Simulation summary

crystal & symmetry & method & remark & result \\
\hline
Y5PdIn2 & Pbam & r²SCAN & - & Pd-site V$_{zz}$ -9.49 ×10²¹ V/m²; palladium electric field gradient (EFG) asymmetry parameter 0.49; modulus of the palladium nuclear quadrupole coupling e²Qq/h 152 MHz; highest Pd NQR frequency 43.6 MHz; In-site V$_{zz}$ 10.8 ×10²¹ V/m²; indium electric field gradient (EFG) asymmetry parameter 0.16 \\
MgAg4 & C2/m & r²SCAN & - & ⟨V$_{Bader}$⟩(Mg) 6.3 Å^3; ⟨V$_{Bader}$⟩(Ag) 20.3 Å^3 \\
(N$_2$H$_5$)$_4$(P$_4$O$_{12}$) & #2 & r2SCAN+rVV10 & - & elastic constant C$_{24}$ -5.8 GPa; elastic constant C$_{25}$ -1.2 GPa; elastic constant C$_{26}$ -3.7 GPa; elastic constant C$_{34}$ 3.1 GPa; elastic constant C$_{35}$ 2.7 GPa; elastic constant C$_{36}$ -1.6 GPa \\
TaAs2 & C2/m & r²SCAN & - & elastic constant C$_{44}$ 131 GPa; elastic constant C$_{55}$ 101 GPa; elastic constant C$_{66}$ 91.2 GPa; elastic constant C$_{15}$ -0.3 GPa; elastic constant C$_{25}$ 17.0 GPa; elastic constant C$_{35}$ -5.4 GPa \\
Na$_3$MnNp$_2$Te$_6$ & #12 & r2SCAN+rVV10 & - & plasma energy 1.06 eV; rms band velocity at the Fermi level 2.48 ×10⁵ m/s; ρ$_{0λ}$ product 123 ×10⁻¹⁶ Ω m²; lowest Drude plasma frequency 0.33 eV; maximum plasma frequency 1.33 eV; ρλ along the most favorable axis 77.2 ×10⁻¹⁶ Ω m² \\
Ag$_2$PoI$_4$ & #87 & r²SCAN & - & r²SCAN energy gap without spin-orbit interaction 1.74 eV \\
ordered Sr$_{0.5}$Ca$_{0.5}$As & #189 & r2SCAN+rVV10 & - & shear modulus G 27.5 GPa; E-modulus 69.1 GPa; Poisson's ratio ν 0.26; mass per unit volume 4.06 g/cm3; bulk modulus (K) 47.3 GPa; elastic anisotropy (universal index) 0.09 \\
Co$_2$Rh$_3$Pt$_3$ & #47 & r²SCAN & - & Co local moment 2.28 Bohr magnetons \\
ordered K$_{0.5}$Li$_{0.5}$NpCl$_4$ & #2 & r2SCAN+U & - & modulus of the lithium nuclear quadrupole coupling e²Qq/h 0.114 MHz; highest Li NQR frequency 0.058 MHz \\
Ac$_2$NBr$_3$ & #72 & r2SCAN+rVV10 & - & b-axis hole effective mass 1.6 m_0; a-axis hole mass m$_h$,a 1.7 m_0; effective hole mass along the crystallographic c axis 3.4 m_0 \\
Na4FeU3N8 & C2/m & r²SCAN & - & magnetic moment per atom 0.00 μB/atom \\
KTl$_3$Be$_2$F$_8$ & #164 & r2SCAN + spin-orbit coupling & - & spin splitting of the valence band 0.00 meV; valence-band spin-splitting strength α$_v$ 0.00 eV Å; conduction-band spin splitting Δ$_c$ 0.00 meV; conduction-band spin-splitting coefficient α 0.00 eV Å \\
Hf$_2$TaC$_3$ & #62 & r²SCAN & metallic, and in good metals electrons carry most of the heat & Pugh ratio (K/G) 1.27; longitudinal sound velocity v$_L$ 6.54 km/s; v$_t$ 4.05 km/s; mean sound velocity v$_m$ 4.47 km/s; θ$_{Debye}$ 582 K; glass limit of κ$_{lat}$ 1.6 W m⁻¹ K⁻¹ \\
Zr$_3$PtO & #63 & r²SCAN & - & CIE L* 80; CIELAB a* (+ red, − green) -2; CIE b* 3; colour coordinate C* (CIELAB) 3 \\
InAlCrF$_6$ & #5 & r2SCAN+U & - & hole effective mass at 22° from [10−1] 18 m_0; b-axis hole effective mass 24 m_0 \\
Ag$_2$BiCl$_5$ & #15 & r2SCAN+rVV10 shifted to the HSE06 gap & - & index of refraction at 589 nm for light polarized 32° from the c-axis 2.15; refractive index at 589 nm for light polarized at 51° to a 2.19; real part of the refractive index for E ∥ b at 589 nm 2.23 \\